First-principles data

Cu [Fm-3m] by r2SCAN meta-GGA (remark: not checked against measurements) → combined area of the spin-up and spin-down Fermi surfaces 46.5 Å⁻², ⟨vF⟩ 11.5 ×10⁵ m/s, density of states at the Fermi level 0.285 states/(eV atom)
rhodium metal (Rh) [Fm-3m] by DFT (PBEsol) (remark: not checked against measurements) → combined area of the spin-up and spin-down Fermi surfaces 95.1 Å⁻², ⟨vF⟩ 6.88 ×10⁵ m/s, density of states at the Fermi level 1.24 states/(eV atom)
NiAs-type nickel bismuthide by RPBE (remark: not checked against measurements) → combined area of the spin-up and spin-down Fermi surfaces 33.5 Å⁻², ⟨vF⟩ 7.06 ×10⁵ m/s, density of states at the Fermi level 0.729 states/(eV atom)
hcp zinc [P6_3/mmc] by TASK (remark: not checked against measurements) → combined area of the spin-up and spin-down Fermi surfaces 31.7 Å⁻², ⟨vF⟩ 17.2 ×10⁵ m/s, density of states at the Fermi level 0.174 states/(eV atom)
nickel monosilicide (NiSi) [Pmmn], axes labelled so that a is shorter than b by r2SCAN meta-GGA (remark: not checked against measurements) → combined area of the spin-up and spin-down Fermi surfaces 22.6 Å⁻², ⟨vF⟩ 7.14 ×10⁵ m/s, density of states at the Fermi level 0.252 states/(eV atom)
Heusler Rh2CuSn [Fm-3m] by r2SCAN with spin–orbit coupling (remark: not checked against measurements) → combined area of the spin-up and spin-down Fermi surfaces 22.5 Å⁻², ⟨vF⟩ 7.07 ×10⁵ m/s, density of states at the Fermi level 0.401 states/(eV atom)
LuRu3B2 [P6/mmm] by DFT (PBEsol) (remark: not checked against measurements; the lattice has imaginary phonons at 295 K in one or more functionals) → combined area of the spin-up and spin-down Fermi surfaces 27.3 Å⁻², ⟨vF⟩ 4.69 ×10⁵ m/s, density of states at the Fermi level 0.553 states/(eV atom)
Heusler Ni2VAl by HSE06 hybrid DFT (remark: not checked against measurements; the lattice has imaginary phonons at 295 K in one or more functionals; this method has a lower state, which isn't used) → combined area of the spin-up and spin-down Fermi surfaces 26.3 Å⁻², ⟨vF⟩ 4.55 ×10⁵ m/s, density of states at the Fermi level 0.439 states/(eV atom)
LaOs2Si2 [I4/mmm] by r2SCAN meta-GGA (remark: not checked against measurements) → combined area of the spin-up and spin-down Fermi surfaces 19.0 Å⁻², ⟨vF⟩ 5.87 ×10⁵ m/s, density of states at the Fermi level 0.413 states/(eV atom)
TiNi2Cu [Pmmn], axes labelled so that a is shorter than b by r2SCAN with spin–orbit coupling (remark: not checked against measurements) → combined area of the spin-up and spin-down Fermi surfaces 25.9 Å⁻², ⟨vF⟩ 4.25 ×10⁵ m/s, density of states at the Fermi level 0.504 states/(eV atom)
PtIn2 [Fm-3m] by r2SCAN with spin–orbit coupling (remark: not checked against measurements) → combined area of the spin-up and spin-down Fermi surfaces 31.2 Å⁻², ⟨vF⟩ 11.7 ×10⁵ m/s, density of states at the Fermi level 0.372 states/(eV atom)
L21 Pd2ZrAl by r2SCAN with spin–orbit coupling (remark: not checked against measurements; the lattice has imaginary phonons at 295 K in one or more functionals) → combined area of the spin-up and spin-down Fermi surfaces 27.1 Å⁻², ⟨vF⟩ 4.84 ×10⁵ m/s, density of states at the Fermi level 0.636 states/(eV atom)
Li2RhAl [F-43m] by r2SCAN meta-GGA (remark: not checked against measurements) → combined area of the spin-up and spin-down Fermi surfaces 31.8 Å⁻², ⟨vF⟩ 8.84 ×10⁵ m/s, density of states at the Fermi level 0.302 states/(eV atom)
TiPt8 [I4/mmm] by r2SCAN with spin–orbit coupling (remark: not checked against measurements) → combined area of the spin-up and spin-down Fermi surfaces 34.3 Å⁻², ⟨vF⟩ 4.26 ×10⁵ m/s, density of states at the Fermi level 0.936 states/(eV atom)
Au2TiAl [Fm-3m] by DFT (PBEsol) (remark: not checked against measurements; the lattice has imaginary phonons at 295 K in one or more functionals) → combined area of the spin-up and spin-down Fermi surfaces 25.2 Å⁻², ⟨vF⟩ 5.31 ×10⁵ m/s, density of states at the Fermi level 0.522 states/(eV atom)
θ-CuGa2 by TASK (remark: not checked against measurements) → combined area of the spin-up and spin-down Fermi surfaces 29.5 Å⁻², ⟨vF⟩ 13.5 ×10⁵ m/s, density of states at the Fermi level 0.215 states/(eV atom)
ditantalum nitride (Ta2N) [P-3m1] by TASK (remark: not checked against measurements) → combined area of the spin-up and spin-down Fermi surfaces 31.8 Å⁻², ⟨vF⟩ 8.44 ×10⁵ m/s, density of states at the Fermi level 0.355 states/(eV atom)
CsCl-type ScRu by HSE06 hybrid DFT (remark: not checked against measurements) → combined area of the spin-up and spin-down Fermi surfaces 42.1 Å⁻², ⟨vF⟩ 9.47 ×10⁵ m/s, density of states at the Fermi level 0.457 states/(eV atom)
CrB-type niobium monoboride by RPBE (remark: not checked against measurements) → combined area of the spin-up and spin-down Fermi surfaces 21.2 Å⁻², ⟨vF⟩ 6.53 ×10⁵ m/s, density of states at the Fermi level 0.248 states/(eV atom)
SrNi3Ge2 [P6_3/mmc] by TASK (remark: not checked against measurements) → combined area of the spin-up and spin-down Fermi surfaces 23.0 Å⁻², ⟨vF⟩ 6.72 ×10⁵ m/s, density of states at the Fermi level 0.403 states/(eV atom)
L12 TaRh3 [Pm-3m] by RPBE (remark: not checked against measurements) → combined area of the spin-up and spin-down Fermi surfaces 30.6 Å⁻², ⟨vF⟩ 5.88 ×10⁵ m/s, density of states at the Fermi level 0.539 states/(eV atom)
MgPd5P [P4/mmm] by r2SCAN meta-GGA (remark: not checked against measurements) → combined area of the spin-up and spin-down Fermi surfaces 16.7 Å⁻², ⟨vF⟩ 6.60 ×10⁵ m/s, density of states at the Fermi level 0.255 states/(eV atom)
delta′-Al3Li [Pm-3m] by r2SCAN meta-GGA (remark: not checked against measurements) → combined area of the spin-up and spin-down Fermi surfaces 37.4 Å⁻², ⟨vF⟩ 13.0 ×10⁵ m/s, density of states at the Fermi level 0.299 states/(eV atom)
A15 Mo3Sn by HSE06 hybrid DFT (remark: not checked against measurements) → combined area of the spin-up and spin-down Fermi surfaces 30.8 Å⁻², ⟨vF⟩ 6.92 ×10⁵ m/s, density of states at the Fermi level 0.467 states/(eV atom)